r²SCAN on HSE06 geometries run on monoclinic HfO2 in P21/c, Hf-site W paired with Hf-site La, charge -2, spin 3/2, about C1 symmetry, nucleus: W with 6 O at 2.03 to 2.20 Å, part of the defect and with the most spin finished: Voronoi spin population of the atom = 2.177 electrons
PBEsol on HSE06 geometries run on 4H-SiC in P63mc, Si-site Ga paired with C-site B, 4H polytype, charge -1, spin 1/2, on the hexagonal site of Si and the quasi-cubic site of C, about Cs symmetry, nucleus: Si with 3 C at 1.89 to 1.90 Å and 1 B at 1.91 Å, 1.91 Å from the atom with the most spin, mean of 2 alike finished: Voronoi spin population of the atom = 0.021 electrons
HSE06 run on ordered Hf0.5Zr0.5O2 in Pc, Zr-site Y paired with O-site N, polar orthorhombic phase, Hf and Zr in alternate (001) planes, charge +1, spin 1/2, on the O site with 2 Hf and 1 Zr at a mean 2.11 Å, about C1 symmetry, nucleus: Hf with 6 O at 2.01 to 2.20 Å and 1 N at 2.16 Å, 2.16 Å from the atom with the most spin finished: Voronoi spin population of the atom = -0.011 electrons, spin-up minus spin-down p occupation in the atom's PAW sphere = -0.001 electrons, d-projected spin magnetization within the atom's PAW sphere = -0.012 electrons
r²SCAN on HSE06 geometries run on diamond cubic Si in Fd-3m, Ge on Si's site next to Te on Si's site, charge +1, spin 1/2, about C3v symmetry, nucleus: Si with 4 Si at 2.35 to 2.36 Å, 5.73 Å from the atom with the most spin, mean of 3 alike (remark: probably depends on the cell's size; sensitive to the k-mesh) finished: Voronoi spin population of the atom = 0.006 electrons
HSE06 run on Ge, Co on a lattice site, at the measured lattice, charge 0, spin 1/2, about C3v symmetry, nucleus: Ge with 1 Co at 2.35 Å and 3 Ge at 2.45 Å, 2.35 Å from the atom with the most spin (remark: may be spin-contaminated) finished: Voronoi spin population of the atom = 0.008 electrons, s-orbital spin population in the atom's PAW sphere = 0.007 electrons, spin-up minus spin-down p occupation in the atom's PAW sphere = -0.018 electrons
DD-PBE0 on HSE06 geometries run on GaP, missing Ga atom paired with P-site Te, charge -1, spin 1/2, about Cs symmetry, nucleus: P with 4 Ga at 2.36 to 2.38 Å, 3.79 Å from the atom with the most spin, mean of 2 alike finished: Voronoi spin population of the atom = 0.046 electrons